First-principles data

T-La$_2$CuO$_4$ (I4/mmm), kelvin: 600 / PBEsol+DMFT at 600 K, paramagnetic / local magnetic moment at long times in dynamical mean-field theory 0.8 μ_B / largest DMFT instantaneous on-site magnetic moment (z component) 0.92 μ_B
lutetium copper oxide (Lu$_2$CuO$_4$) (I4/mmm), kelvin: 600 / PBEsol+DMFT at 600 K, paramagnetic / local magnetic moment at long times in dynamical mean-field theory 0.3 μ_B / largest DMFT instantaneous on-site magnetic moment (z component) 0.82 μ_B